Simulation summary

compound & system & functional & remark & result \\
\hline
Zr at the [1$\bar{1}$00](11$\bar{2}$3) STGB in hcp Ru (tilt axis [1$\bar{1}$00], boundary plane (11$\bar{2}$3)) & substitutional at the most compressed Ru site, one solute per 0.83 nm² & r2SCAN & this method missed its lab check & segregation energy from a substitutional site in bulk Ru (negative if bound) -0.04 eV \\
germanium at the coincidence-lattice interface between Ru(0001) and the Ta-terminated (0001) face of WC-type TaN & area per solute 1.01 nm², supercell with 16:13 surface cells, rotation angle 13.9°, in-plane strains in TaN of 2.2% and 2.2% & r2SCAN & not checked against measurements; an idealized interface, with no sites tried inside the TaN & segregation energy from a substitutional site in bulk Ru (negative if bound) (most stable site) -0.67 eV \\